DFT results

At the PBEsol level, BaGa4O7 [Pmn21] (+1% biaxial strain in the (001) plane) shows a volume of 14.4 Å^3/atom.
According to HSE06, AlNi12Si3 [P4/mmm, No. 123] (+4.5% uniaxial strain along [001]) has a volume of 10.7 Å^3/atom.